Calculated properties

| Crystal | Space group | System | Theory | E_surf [J/m²] |
|---|---|---|---|---|
| tetragonal AsFePd₅ | #123 | (100) slab | DFT-r2SCAN | 1.5 |
| full-Heusler MnRh₂Sn | - | (110) slab | DFT-r2SCAN | 1.6 |
| monoclinic Br₂GeI₂ | #15 | (112̄) slab | r²SCAN+rVV10 | 0.1 |
| LiScF4 | I41/a | (001) surface | DFT-r2SCAN | 0.5 |